crystal  method  result
V/SiGe(110)  r²SCAN  areal energy density of the interface 0.22 J/m²
I4_1md TaAs(101)/P-31m InSiTe3(0001) interface  r2SCAN+rVV10  shortest film–substrate distance 2.71 Å; dipole-induced potential shift at the interface -0.17 eV
Pm-3m LaCd(110) on P63/mmc K3Sb(10-10)  r2SCAN+rVV10  shortest film–substrate distance 3.22 Å; dipole-induced potential shift at the interface 2.01 eV
V2B3 on GaP(110)  r²SCAN  areal energy density of the interface 1.81 J/m²